DFT results

* h-Fe3O4 (No. 63), carbon-for-oxygen substitution (site 2 of 3), site fraction 1/24: HISS net spin moment of the cell 6 μB, largest spin moment on one atom 4.183 μB
* Rb4KH5 (No. 166), neutral rubidium vacancy defect (site 2 of 2), calculated in a cell of 40 atoms: r2SCAN+D4 net spin moment of the cell 0.999 μB, largest spin moment on one atom 0.121 μB
* Sn7ZnO8 (No. 38), copper-for-tin substitution (site 2 of 5), site fraction 1/14: PBEsol+D3(BJ) net spin moment of the cell 0.988 μB, largest spin moment on one atom 0.498 μB
* MnRh2S4 (I41/amd), Ni substituting for Mn, 1 in 4: SOGGA11 net spin moment of the cell 3.001 μB, largest spin moment on one atom 3.876 μB
* LiNbO2 (No. 194), nickel-for-niobium substitution, site fraction 1/8: r2SCAN net spin moment of the cell 3 μB, largest spin moment on one atom 1.208 μB
* beta-U3O8, erbium-for-uranium substitution (site 1 of 3), site fraction 1/12: PBEsol (remark: doubtful) net spin moment of the cell 7.52 μB, largest spin moment on one atom 2.715 μB
* Ca2MgRuO6 (No. 12), neutral magnesium-on-ruthenium antisite, calculated in a cell of 40 atoms: HSE06 net spin moment of the cell 2 μB, largest spin moment on one atom 0.771 μB
* La4Ti3O12 (No. 148), gold-for-titanium substitution (site 1 of 2), site fraction 1/6: PBEsol net spin moment of the cell 1 μB, largest spin moment on one atom 0.322 μB
* GdCu4In (No. 216), neutral indium vacancy defect, calculated in a cell of 24 atoms: BEEF-vdW (remark: doubtful) net spin moment of the cell 28.69 μB, largest spin moment on one atom 6.789 μB
* Pt5NiAs (No. 47), gallium-for-arsenic substitution, site fraction 1/4: r2SCAN net spin moment of the cell 0.000 μB
* Ag2SnSe3 (No. 8), vanadium-for-tin substitution, site fraction 1/6: PBEsol (remark: doubtful: the moment doesn't fit the electron count, so bands are partly filled on this k-mesh) net spin moment of the cell 0.750 μB, largest spin moment on one atom 0.732 μB
* BaAlBO3F2 (No. 176), neutral aluminum vacancy defect, calculated in a cell of 48 atoms: r2SCAN+rVV10 net spin moment of the cell 3 μB, largest spin moment on one atom 0.561 μB
* NiTa2O6 (P42/mnm), Ga substituting for Ni, 1 in 4: PBEsol+SOC net spin moment of the cell 4.995 μB, largest spin moment on one atom 1.374 μB, largest orbital moment on one atom, in size 0.127 μB
* Ge3Si3N8 (No. 146), indium-for-germanium substitution, site fraction 1/6: r2SCAN net spin moment of the cell 1 μB, largest spin moment on one atom 0.439 μB
* Ca2RuAg3O6 (C2/m), Zn substituting for Ag (3-fold site), 1 in 9: r2SCAN0 (remark: not the ground state) net spin moment of the cell 8 μB, largest spin moment on one atom 1.974 μB
* C15 TiCo2 (Fd-3m), Cd substituting for Co, 1 in 16: r2SCAN (remark: doubtful) net spin moment of the cell 13.73 μB, largest spin moment on one atom 1.410 μB
* CsTaP2O8 (C2/m), Ge substituting for P, 1 in 6: r2SCAN+rVV10 net spin moment of the cell 1 μB, largest spin moment on one atom 0.784 μB
* La3NiAlS7 (No. 173), phosphorus-for-sulfur substitution (site 3 of 3), site fraction 1/28: r2SCAN (remark: not the ground state) net spin moment of the cell 7 μB, largest spin moment on one atom 1.418 μB
* LuCuO3 (No. 62), fluorine-for-oxygen substitution (next to 2 Cu), site fraction 1/24: r2SCAN+rVV10 net spin moment of the cell 0.996 μB, largest spin moment on one atom 0.259 μB
* β-FeSi2, silver-for-iron substitution (site 2 of 2), site fraction 1/8: r2SCAN net spin moment of the cell 3 μB, largest spin moment on one atom 0.882 μB
* InAl5P6 (No. 21), neutral indium-on-phosphorus antisite (next to 4 Al), calculated in a cell of 24 atoms: r2SCAN (remark: doubtful: the moment doesn't fit the electron count, so bands are partly filled on this k-mesh) net spin moment of the cell 0.661 μB, largest spin moment on one atom 0.136 μB
* Mg3MoO6 (No. 146), gold-for-magnesium substitution (site 2 of 3), 16.7% Au doping: PBEsol net spin moment of the cell 1 μB, largest spin moment on one atom 0.315 μB
* Sr2CaSnTe4 (P2/m), Al substituting for Sn, 1 in 4: r2SCAN net spin moment of the cell 1 μB, largest spin moment on one atom 0.402 μB
* InAl5AsSb5 (No. 156), germanium-for-aluminum substitution (site 1 of 5), site fraction 1/20: r2SCAN (remark: doubtful: the moment doesn't fit the electron count, so bands are partly filled on this k-mesh) net spin moment of the cell 0.556 μB, largest spin moment on one atom 0.086 μB
* Rb3BiF6 (No. 146), neutral rubidium vacancy defect (site 1 of 3), calculated in a cell of 30 atoms: GAM net spin moment of the cell 1 μB, largest spin moment on one atom 0.253 μB
* VPd3Te8 (No. 12), bromine-for-tellurium substitution (site 1 of 3), site fraction 1/24: HISS (remark: not the ground state) net spin moment of the cell 7.951 μB, largest spin moment on one atom 2.566 μB
* Sr3Bi2Se6 (No. 166), tin-for-bismuth substitution, site fraction 1/6: PBEsol net spin moment of the cell 0.968 μB, largest spin moment on one atom 0.244 μB
* ErAl3B4O12 (No. 155), neutral boron vacancy defect (site 1 of 2), calculated in a cell of 40 atoms: TASK net spin moment of the cell 9 μB, largest spin moment on one atom 2.880 μB
* HfTiSi2O8 (No. 6), nitrogen-for-oxygen substitution (site 8 of 8), site fraction 1/32: PBEsol net spin moment of the cell 1 μB, largest spin moment on one atom 0.585 μB
* Ba2AuInO4 (No. 123), neutral gold vacancy defect, calculated in a cell of 32 atoms: LDA (remark: doubtful: the moment doesn't fit the electron count, so bands are partly filled on this k-mesh) net spin moment of the cell 0.778 μB, largest spin moment on one atom 0.128 μB
* Na4RuH6 (No. 167), iridium-for-ruthenium substitution, site fraction 1/4: BLYP (remark: doubtful) net spin moment of the cell 0.006 μB, largest spin moment on one atom 0.000 μB
* chalcopyrite ZnSiP2, nickel-for-zinc substitution, site fraction 1/8: WC (remark: doubtful: the moment doesn't fit the electron count, so bands are partly filled on this k-mesh) net spin moment of the cell 1.333 μB, largest spin moment on one atom 0.578 μB